Computed values

* hexagonal KLiS (space group P-6m2, No. 187): PBEsol formation energy -1.18 eV atom⁻¹
* Y2AgGa (space group P4/mmm): MS2 theoretical band gap Eg 0.00 eV
* orthorhombic BaO10Si2Sr5 (space group Fmm2, No. 42): PBEsol (remark: without LO-TO splitting) ω_max(Γ) 916 cm^-1
* tetragonal Au2CuInSb2 (space group P-4m2, No. 115): TPSS (remark: doubtful: it includes the strain energy of another functional's geometry) formation energy 0.07 eV atom⁻¹
* triclinic AgAuN4Te2 (space group P-1, No. 2), under uniaxial strain of +1.5% in the [010] direction, other dimensions fixed: r2SCAN+D3(BJ) lowest ω_opt(Γ) (< 0 if imaginary) 36.16 cm^-1
* ScWO4 (space group Cmmm), on the lattice of DyWO4: PBEsol+U (remark: doubtful: the cells may be in different spin or electronic states, so their differences needn't come from the stated change) density of electronic states g(E) within roughly 0.2 eV on either side of the Fermi level 0.643 states/eV per atom
* trigonal Ge2SSe2Te (space group P3m1, No. 156): HSE06 theoretical band gap Eg 0.00 eV
* ilmenite-type AsLiO3 (space group R-3, No. 148): PET-OMat-S (machine-learned potential) average lattice thermal conductivity at 300 K 16.49 W m⁻¹ K⁻¹, lattice thermal conductivity perpendicular to the c axis at 300 K 22.24 W m⁻¹ K⁻¹, c-axis component of the lattice thermal conductivity tensor at 300 K 4.984 W m⁻¹ K⁻¹, directionally averaged lattice thermal conductivity at 300 K without isotope scattering 16.55 W m⁻¹ K⁻¹
* trigonal B2GaNP2 (space group P3m1, No. 156): PBEsol B0 167 GPa
* tetragonal GeP (space group I4mm): optB88-vdW density of electronic states g(E) within roughly 0.2 eV on either side of the Fermi level 0.231 states/eV per atom, average Fermi velocity 13.69 10⁵ m/s, orientationally averaged unscreened plasma frequency 7.769 eV, intraband plasma energy for polarisation parallel to the basal plane 9.308 eV, free-carrier plasma energy in the c direction 2.794 eV, direction-averaged resistivity scaling figure of merit (ρ0λ) 11.54 10⁻¹⁶ Ω m²
* cubic NbPtTi2 (space group Fm-3m, No. 225): r2SCAN+SOC density of electronic states g(E) within roughly 0.2 eV on either side of the Fermi level 0.991 states/eV per atom, average Fermi velocity 2.674 10⁵ m/s
* rhombohedral Ga4InN5 (space group R3m, No. 160): PET-OMat-S (machine-learned potential) B0 151 GPa
* NbSi2C3 (space group P3m1): r2SCAN density of electronic states g(E) within roughly 0.2 eV on either side of the Fermi level 0.453 states/eV per atom, orientationally averaged unscreened plasma frequency 2.777 eV, intraband plasma energy for polarisation parallel to the basal plane 2.889 eV, free-carrier plasma energy in the c direction 2.539 eV, direction-averaged resistivity scaling figure of merit (ρ0λ) 16.57 10⁻¹⁶ Ω m², in-plane ρλ product 15.87 10⁻¹⁶ Ω m²
* Al2PSb (space group Pmc21), +2.4% uniaxial strain along [001]: r2SCAN (remark: without LO-TO splitting) ω_max(Γ) 404 cm^-1
* triclinic C2N2Se2Sn (space group P-1, No. 2), constrained to the SnC2N2S2 lattice: rev-vdW-DF2 theoretical minimum direct band gap 2.119 eV
* TiPt2S3Se3 (space group Cm): HISS+SOC theoretical minimum direct band gap 1.455 eV